First-principles data

crystal; symmetry; case; theory; remark; result
monoclinic Zr2Nb3TaGe4; Pm; -; r2SCAN meta-GGA; -; formation energy -0.63 eV per atom
rhombohedral CuInSn; R-3m; (11-20) surface plane, slab thickness = 6.7 Å; MS0; -; workfunction 4.30 eV
orthorhombic sodium nickelate (NaNiO2); Pmmn; (0 1 0) surface plane, slab thickness = 6.8 Å; HSE06 hybrid DFT; doubtful: the run may have ended in a false, metastable or unconverged electronic or spin state; EA 4.61 eV
BaAu4In6; P-6m2; Pb substituting for In (11-fold site), 1 in 18; GGA-PBEsol; doubtful; density of states N(E) averaged over approximately E_F ± 0.4 eV 0.389 states/eV per atom
cubic KNa2P; Fm-3m; (1 1 0) surface plane, slab thickness = 5.1 Å; GGA-PBEsol; -; EA 2.14 eV
orthorhombic Ti4Mn3Ir; Pmmm; -; r2SCAN meta-GGA; doubtful; bulk elastic modulus 149 GPa
Ga6Sn; P4/nbm; (101) surface, 4.7 Å film; GGA-PBEsol; -; specific surface energy 0.55 J m⁻²
PdNiAuIn2; P3m1; -; PET-OMat-S (machine-learned potential); -; atomic volume 18.6 A^3/atom
hexagonal La2AuZnSi2; P-6m2; (11-20) surface plane, slab thickness = 4.3 Å; HSEsol; doubtful: it includes the strain energy of another functional's geometry; specific surface energy 1.34 J m⁻²
hexagonal Hf2GaN; P63/mmc; (10-10) surface plane, slab thickness = 5.5 Å; r2SCAN meta-GGA; -; density of states N(E) averaged over approximately E_F ± 0.2 eV 0.389 states/eV per atom
CdHgZnSe3; Cm; (010) surface, 4.2 Å film; HSE06 hybrid DFT; -; calculated lowest direct bandgap 2.560 eV
orthorhombic copper germanate; Pmma; Se(Ge) center, 25% Se-doped; rVV10; not the ground state; calculated HOMO-LUMO gap 0.056 eV
triclinic GeSnSiC3; P1; -; HSE06 hybrid DFT; -; electron band mass 0.30 m_e
orthorhombic La3Rh2InGa2; Amm2; -; HSEsol; -; "density of states N(E) averaged over approximately E_F ± 0.4 eV 0.601 states/eV per atom; E_mix (ref. La3Rh2In3 and La3Rh2Ga3, both P-62m) -15.55 meV/atom"
tetragonal CaCo2Si2N; I4/mmm; -; DFT-LDA; -; calculated band gap E_g 0.00 eV
orthorhombic thallium(I) triiodide (TlI3); Pnma; (0 0 1) surface plane, slab thickness = 14.4 Å; GGA-PBEsol; -; specific surface energy 0.09 J m⁻²